DFT results

aqueous cleavage of the Si-N bond of Si(OH)2-NH in the ring Si(OH)2NH(SiH2NH) (a cluster model of silicon nitride) by HF with H3O⁺, explicit solvation by 3 extra waters, 1 molar etchant in preassociated form, associative channel by LC-ωPBE-D3(BJ)/SMD//B3LYP-D4 (remark: this method missed its lab check; in ωB97M-V/SMD it lies below a neighboring minimum, so is no barrier from that side) -> ΔG(separated reactants → TS1) for Si-F formation with 2 H transfers at 25 °C -3.3 kJ/mol
amorphous InGaZnO4 (cooled at 3 K/ps), In atom (with a share of the trapped electrons; neighbours O at 2.11, 2.21 and 2.39 Å; nearest metal Ga at 2.97 Å; 1.5 Å from the defect) at an O vacancy (charge 0; the missing O was bonded to 1 In, 1 Ga and 2 Zn; nearest metals In at 1.5 Å, Ga at 1.8 Å, Zn at 2.2 Å, Zn at 2.7 Å and Ga at 3.5 Å) by HSE06 ΔSCF on r²SCAN geometries (remark: not checked against measurements; a learned potential made the glass; includes a lasting rearrangement of the glass) -> ΔEB(In 3d) with respect to the pristine-film In average -0.35 eV
F_Te in free-standing monolayer 2H-WTe2 by dielectric-dependent range-separated hybrid r²SCAN -> highest stable charge state 1 e, q_min (stable charge states) -1 e
Ru [P63/mmc], in compression along [0001], other stresses relaxed by r²SCAN -> transverse strain along [2-1-10] at 12% compressive strain 5.3 %, transverse strain along [2-1-10] at 14% compressive strain 7.0 %, transverse strain along [2-1-10] at 16% compressive strain 9.1 %, transverse strain along [2-1-10] at 18% compressive strain 12.3 %
adsorbed MoF on Mo(110) with preadsorbed N at 7.1 atoms/nm², surface cell area 1.12 nm² by RPBE//rev-vdW-DF2 (remark: the same calculation in rev-vdW-DF2 missed its lab check on clean surfaces) -> formation energy relative to Mo(s), HF(g) and H2(g) -0.72 eV, adsorption energy relative to that on the clean surface (positive = destabilized) -0.37 eV
SiBr3N(CH3)2 on the Si-terminated C49-TiSi2(021) surface (a < c < b) by r²SCAN+rVV10//rev-vdW-DF2 (remark: the same calculation in rev-vdW-DF2 missed its lab check) -> adsorption energy (negative values indicate binding) -0.76 eV, formation energy referenced to gas-phase CH4, NH3, SiH4, HBr and H2 -1.62 eV
non-crystalline SiO2 with 4.1 surface OH groups per square nanometer, tricarbonyl(trimethylenemethane)ruthenium adsorbed on a full inhibitor layer of tris(dimethylamino)(methyl)silane (bound by SiMe(NMe2)3 + H* → SiC5H15N2* + C2H7N; 1.4 per nm²), less one molecule per cell,, 1.45 nm² supercell by optB88-vdW//r²SCAN+rVV10 (remark: not checked against measurements; one patch of a glass that a learned potential made; the slab has a lower form) -> molecular adsorption energy (negative if bound) -0.99 eV
monoclinic zirconium oxide, Ge on the Zr site, charge -1, spin 1/2, about C1 symmetry, nucleus: O with 3 Zr at 2.08 to 2.19 Å, 2.57 Å from the atom with the most spin by HSE06 (remark: this charge is never the stable one) -> Fermi contact hyperfine coupling a_iso of ¹⁷O -32.5 MHz, ¹⁷O anisotropic HFCC A_aniso (A∥ = A_iso + 2A_aniso) -4.87 MHz, ¹⁷O NQCC -1.08 MHz, EFG asymmetry parameter η 0.15, Voronoi spin population of the atom 0.042 electrons, atomic s spin population ρs (PAW sphere) 0.004 electrons
benzene adsorbed on bare monoclinic WO3(001), coverage 0.92 per nm², intact by r²SCAN+rVV10 -> Bader net charge on the adsorbed molecule or its fragments 0.07 e, vacuum level shift upon adsorption -0.28 eV
β-gallia [C2/m], Er on the Ga site, 1 × 10²⁰ charge-neutral defects per cm³ on octahedral gallium sites by r²SCAN + T-matrix and Boltzmann transport (remark: this method missed its lab check; the longest shear waves are probably too slow) -> mean phonon scattering rate at 1 THz due solely to defect-induced IFC changes 0.23 ns⁻¹
SiCl3CH3_ads → SiCl2CH3_ads + Cl_ads on silicon-terminated NiSi2(111) by harmonic transition-state theory on rev-vdW-DF2 (remark: this method missed its lab check on barriers) -> log10 k_fwd (s⁻¹) at 200 °C 5.2, log10 k_fwd (s⁻¹) at 300 °C 6.4, log10 k_fwd (s⁻¹) at 400 °C 7.3, log10 of the reverse rate coefficient in s⁻¹ per surface site at 300 °C, for unit coverages of the reacting species -1.4, base-10 logarithm of the reactive sticking coefficient at 300 °C -6.4
gaseous TiH3Cl, name: chlorotrihydridotitanium by ωB97X-D3(BJ) -> distance from central Ti to ligand H 1.681 Å, interatomic distance d(Ti-Cl) 2.166 Å, angle subtended at Ti by Cl and H 110 degrees, θ_H-Ti-H 109 degrees
non-crystalline Al2O3 with 7.2 surface OH groups per square nanometer, reaction [C2H3O2]* + Ru(EtCp)2 → EtCp* + [C2H3O2]Ru(EtCp)* (Ru(EtCp)2 = bis(ethylcyclopentadienyl)ruthenium) at a full inhibitor layer of acetic acid (bound by AcOH + OH* → C2H3O2* + H2O; 5.4 per nm²), less one molecule per cell,, 1.11 nm² surface unit cell, gas-phase pressure of 10 Pa by transition-state theory on r²SCAN+rVV10 (remark: not checked against measurements; from a constrained structure, not a true saddle; one patch of a glass that a learned potential made; the reference layer relaxed to a lower form; the slab has a lower form; with estimated vibrations) -> log10 of the prefactor of the reaction from the adsorbed state in s⁻¹ at 250 °C 11.9, common logarithm of the forward reaction rate coefficient (per second, from the adsorbed state) at 250 °C -29.3
gaseous TaMeCl2, name: dichloro(methyl)tantalum by r²SCAN-D4//ωB97X-D3(BJ) (remark: not checked against measurements; a ground state's spin is unsure) -> vertical ionization potential 7.40 eV, adiabatic ionization potential 7.02 eV, EA_vert 0.89 eV, electron affinity (adiabatic) 0.99 eV, anion vertical detachment energy 1.18 eV
pristine W(110), reaction MoCl5 → MoCl4* + Cl* at a full inhibitor layer of trimethoxy(phenyl)silane (bound by SiPh(OMe)3 → SiC9H13O3* + ½ H2; 1.3 per nm²), less one molecule per cell,, 1.48 nm² surface unit cell, gas-phase pressure of 10 Pa by transition-state theory on optB88-vdW//r²SCAN+rVV10 (remark: not checked against measurements; an unconfirmed saddle; with estimated vibrations) -> activation energy of the reaction from the adsorbed state, from the local Arrhenius slope at 400 °C 0.18 eV, common logarithm of the forward reaction rate coefficient (per second, from the adsorbed state) at 400 °C 11.9, log10(forward TOF / s⁻¹) at 400 °C, without the back reaction 4.1
Ta(NH)I2_ad on N-term. ε-TaN(10-11) by optB88-vdW//rev-vdW-DF2 (remark: the same calculation in rev-vdW-DF2 missed its lab check) -> ΔE_form (ref. Ta(s), HI(g), NH3(g), H2(g)) -6.16 eV
H2S on bare beta-Si3N4(0001), not dissociated, surface concentration 0.67E14 cm-2 by r²SCAN+rVV10 (remark: the surface is metastable, as it has a lower form; at best metastable, as a reacted form is lower in r2SCAN+rVV10) -> deformation energy of the surface 0.25 eV, distortion energy of the adsorbate, E_dist,ads 0.00 eV, interaction energy of the deformed adsorbate and surface -1.78 eV, nonlocal dispersion contribution to the adsorption energy -0.18 eV, adsorption-induced change in zero-point energy 0.12 eV, highest-frequency harmonic mode of the adsorbate 2667 cm^-1
AlN (aluminum nitride), complex formed by C on the N site and a vacant N site, charge -1, spin 1/2, about Cs symmetry, nucleus: Al with 3 N at 1.90 to 1.95 Å, with the most spin, mean of 2 alike by DD-PBE0 on HSE06 geometries -> e²qQ/h of ²⁷Al 6.03 MHz, Voronoi spin population of the atom 0.166 electrons
a regular Zn-O bond near the interface of amorphous Al2O3 on amorphous InGaZn4O7, 0.2 Å into the amorphous Al2O3 from interface 1, total charge 0, reaction: among the atoms of Zn-O + HF, a step that breaks Zn-O, O-H, O-Al, Al-O, Al-O, Al-O, Al-O and F-H and forms Ga-O, O-Al, O-Al, O-Al, Al-O, Al-F, Al-O, Al-O, Al-O, Al-F, Al-O and O-H by RPBE + transition-state theory with a kT/h prefactor (remark: one path at one site in one model; a more direct path may be much lower; an end point may not be fully relaxed; more than one step, with one saddle converged; the products have a lower arrangement; not checked against measurements) -> zero-point-corrected log10 of the reverse reaction rate in s⁻¹ at 125 °C 4.3, zero-point-corrected log10 of the reverse reaction rate in s⁻¹ at 400 °C 8.1
layered hexagonal AlN alloyed with Lu (25% of the cation sublattice), flat layers imposed, zero pressure, one Al36Lu12N48 SQS by r²SCAN+rVV10 (remark: not checked against measurements) -> relative energy with respect to the wurtzite phase 191.9 meV per formula unit
dissociative electron attachment to gas-phase SeCl(NCO) yielding Se(NCO)⁻ + Cl by CCSD(T)//ωB97X-D3(BJ) (remark: not checked against measurements) -> reaction threshold energy from thermochemistry at 0 K -0.17 eV
amorphous indium gallium zinc oxide with an atomic ratio of In:Ga:Zn = 2:2:1, O atom (bonded to 1 In and 2 Ga; 2.33 Å from the defect) at interstitial H (charge +1; as a hydroxyl; nearest metals Ga at 2.5 Å, In at 2.7 Å, Ga at 2.8 Å, Zn at 2.8 Å and In at 2.9 Å) by HSE06 on r²SCAN geometries (remark: such values missed their lab check; a learned potential made the glass; the sign means little, as η is near 1) -> electric quadrupole coupling constant C_Q of the O-17 nucleus -5.06 MHz
substitutional Br at a site 2.2 Å below the Rh(111) surface by rev-vdW-DF2 (remark: this method missed its lab check on pure metals) -> reaction energy for substituting Br for Rh, consuming HBr(g) and yielding ½ H2(g) and Rh(s) 2.96 eV, segregation energy relative to the equivalent site 4.3 Å below the surface (negative if this site is favored) -0.14 eV
non-crystalline Ta2O5 with 4.7 surface OH groups per square nanometer, MoCl5 adsorbed on a full inhibitor layer of acetylacetone (enol) (bound by Hacac + OH* → C5H7O2* + H2O; 3.1 per nm²), less one molecule per cell,, 1.27 nm² surface unit cell, gas-phase pressure of 10 Pa by transition-state theory on r²SCAN+rVV10 (remark: not checked against measurements; one patch of a glass that a learned potential made; the slab has a lower form; with estimated vibrations) -> log10 θeq of the intact molecule at 400 °C, neglecting reactions -2.7